Formula & System & Method & Remark & Bonded Br–Si distance [angstrom] & Distance from adsorbate Br to the bonded surface Cu atom [angstrom] & Height along the surface normal, measured from the adsorbate-free slab's topmost heavy atom [angstrom] \\
\hline
bare Cu(111) slab & Br atom (in BrH2Si; bonded to Si, and to Cu of the surface) of reacted SiH2Br2 (split into BrH2Si (on Cu) and Br (on Cu)), surface coverage 1.14 nm⁻² & r²SCAN+rVV10 & other products may be lower & 2.32 & 2.79 & 2.8 \\